DFT results

Zn₆InGa₈ (space group R-3, No. 148) by DFT (PBEsol) -> unit-cell parameter a 8.008 angstrom, unit-cell edge length c 14.11 angstrom